AlBaCaPt (space group R3m, rhombohedral) by r2SCAN => resistivity from phonons at 300 K (in the basal plane) 63.24 μΩ cm, resistivity from phonons at 300 K (along c) 132.9 μΩ cm, electron-phonon coupling constant λ 0.815, electrons' mean free path at 300 K 2.799 nm